According to our DFT code (r2SCAN), sodium-doped SnSe with a dopant concentration of 10^19.6 cm⁻³, grown at 550 °C with anion share 1 and a hydrogen partial pressure of 10^0 bar has a log10 of the hole concentration in cm⁻³ of 20.16, a log10 of the number of compensating elementary charges per cm³ of 14.66 and a chemical potential excess over saturation of -0.235 eV.
At the VASP (PBEsol with hybrid band edges) level, WS2–25% MoS2 solid solution with 10^20.5 cm⁻³ Ta doping, grown at 1100 °C (anion share 0.92) shows a log10 of the hole concentration in cm⁻³ of 19.76, an EA − EV of 0.200 eV and a chemical potential excess over saturation of -0.0241 eV.
At the DFT code (r2SCAN) level, niobium-doped MoS2 with a dopant concentration of 10^17.6 cm⁻³, grown at 700 °C and anion share 0.6 shows a log10 of the hole concentration in cm⁻³ of 17.33 and a chemical potential excess over saturation of -1.05 eV.
At the VASP (PBEsol with hybrid band edges) level, Al-doped 4H-SiC (10^20.7 cm⁻³) grown at 1800 °C with an anion share of 0.7 shows a log10 of the hole concentration in cm⁻³ of 17.66, an EA − EV of 0.354 eV and a chemical potential excess over saturation of 0.588 eV.
At the VASP (PBEsol with hybrid band edges) level, beryllium-doped BAs with a dopant concentration of 10^19 cm⁻³, grown at 900 °C and anion share 0.5 shows a log10 of the hole concentration in cm⁻³ of 19.00, an EA − EV of 0.0474 eV, a log₁₀ of the solubility C_sol in cm⁻³ of 19.22 and a chemical potential excess over saturation of -0.105 eV.
According to HSE06 defect energies in mass-action equilibrium, CuScO2, doped with 10^18 cm⁻³ Mg, grown at 510 °C with anion share 0.53 and copper share 1 and 10^−1.5 bar of hydrogen, annealed at 510 °C (remark: hydrogen from H2 or its compound with the anion, whichever gives it the lower chemical potential) has a log10 of the hole concentration in cm⁻³ of 17.32, a log10 of the number of compensating elementary charges per cm³ of 13.21 and a chemical potential excess over saturation of -0.0904 eV.
At the VASP (PBEsol) level, beryllium-doped BAs containing 40 mol% BP, with a dopant concentration of 10^19.7 cm⁻³, after growth in 10^0 bar of hydrogen at 900 °C and anion share 0.2 shows a log10 of the hole concentration in cm⁻³ of 19.70, an EA − EV of 0.0556 eV, a log₁₀ of the solubility C_sol in cm⁻³ of 19.66 and a chemical potential excess over saturation of 0.0183 eV.
According to VASP (PBEsol with hybrid band edges), arsenic-doped ZnTe with a dopant concentration of 10^17.4 cm⁻³, grown at 420 °C and anion share 0.2 has a log10 of the hole concentration in cm⁻³ of 17.32, a log10 of the number of compensating elementary charges per cm³ of 13.8 and a chemical potential excess over saturation of -0.102 eV.